Calculations on InAu₂Sb (space group P2₁/m) with PET-OMat-S (machine-learned potential) yield a Voigt–Reuss–Hill shear modulus of 18.21 GPa, a Young's modulus E in the Hill approximation of 50.35 GPa, a Poisson's ratio (Voigt–Reuss–Hill average) of 0.383, a vL (polycrystal) of 2.879 km/s, a transverse acoustic velocity vT in polycrystalline form of 1.255 km/s and a Debye temperature from elastic wave velocities of 149.2 K.